Compound	Space group	Case	Functional	Remark	Result
migration of the complex of substitutional Ru and a vacancy on Al sites along the Σ3 (111) symmetric tilt grain boundary about [1$\bar{1}$0] in CsCl-structured IrAl	-	-	RPBE	not checked against measurements; not relaxed in its magnetic state	E$_{m}$ along [1$\bar{1}$0] 1.61 eV; E$_{m}$ along [11$\bar{2}$] 1.61 eV; lowest-direction migration energy relative to bulk -1.71 eV; migration barrier in the easiest direction minus the bulk's, plus the segregation energy -1.44 eV
monoclinic HfO$_{2}$(001) hydroxylated to 7.6 bridged OH groups/nm²	-	Cl atom (in Cl5Si2; bonded to Si; Cl-Si 2.23 Å) of the adsorbed product of the step O-H* + Si2Cl6 → O-Si(SiCl3)Cl2* + HCl (SiCl3 = trichlorosilyl), adsorbed at an areal density of 0.95/nm²	PBEsol ΔSCF on r²SCAN+rVV10 geometries	not checked against measurements; the product may have lower forms	ΔBE(Cl 2p3/2) vs. Cl bonded to Si in Si$_{2}$Cl$_{6}$(g) -3.21 eV
β-Si$_{3}$N$_{4}$(0001) slab with 6.0 NH$_{2}$ and 6.0 NH surface sites per nm²	-	reaction N-Si(SiCl3)(NH2)2* + NH3 → N-Si(NH2)3* + SiHCl3 (co-reactant's ligand exchange; following N-H* + Si2Cl6 → N-Si(SiCl3)Cl2* + HCl and then N-Si(SiCl3)Cl2* + NH3 → N-Si(SiCl3)Cl(NH2)* + HCl and then N-Si(SiCl3)Cl(NH2)* + NH3 → N-Si(SiCl3)(NH2)2* + HCl; the grafted Si is bonded to one NH of the surface; SiCl3 = trichlorosilyl), slab area 1.50 nm² per cell	HSE06-D3(BJ)//r²SCAN+rVV10	-	theoretical thin-slab band gap including surface states before the reaction 4.40 eV; slab HOMO energy vs. vacuum before reaction -5.59 eV; energy of the slab's lowest unoccupied state relative to the vacuum level before reaction -1.18 eV; theoretical thin-slab E$_{g}$ including surface states after reaction and desorption of any gaseous byproduct 4.14 eV; vacuum-referenced highest occupied level of the reacted slab once any volatile product has desorbed -5.00 eV; E$_{LUMO}$ − E$_{vac}$ of the slab after reaction, with any gaseous byproduct removed -0.86 eV
NiSi$_{2}$ (nickel silicide)	Fm$\bar{3}$m	Au$_{Si}$ defect	DFT-r2SCAN	-	QTAIM atomic charge q(Au) -0.68 e; atomic magnetic moment of gold 0 Bohr magnetons; V$_{rel}$ 2.1 Å³; closest Au-Ni contact 2.55 Å; closest Au-Si contact 2.64 Å